alpha-quartz silicon(IV) oxide in P3_221, trigonal, pair made of N incorporated on the O sublattice and Cu in an interstitial position, charge -1, spin 1/2, about C1 symmetry, nucleus: O with 2 Si at 1.59 to 1.65 Å, 3.7 Å from the atom with the most spin by HSE06 hybrid DFT (remark: this charge is never the stable one) => a_iso(¹⁷O) -9.51 MHz, axial component of the ¹⁷O hyperfine tensor, (A∥ − A_iso)/2 -1.35 MHz, ¹⁷O NQCC -5.50 MHz, electric field gradient asymmetry parameter 0.42, local spin population from Voronoi analysis 0.009 electrons, spin-up minus spin-down s occupation in the atom's PAW sphere 0.001 electrons
monoclinic hafnium dioxide, Ru in an interstitial position, charge +2, spin 1, about Ci symmetry, nucleus: O with 1 Ru at 2.00 Å and 3 Hf at 2.12 to 2.22 Å, 2.0 Å from the atom with the most spin, mean of 2 alike by PBEsol on HSE06 geometries (remark: the ground state is unsure) => a_iso(¹⁷O) -1.72 MHz, axial component of the ¹⁷O hyperfine tensor, (A∥ − A_iso)/2 -2.90 MHz, ¹⁷O NQCC -3.19 MHz, local spin population from Voronoi analysis 0.063 electrons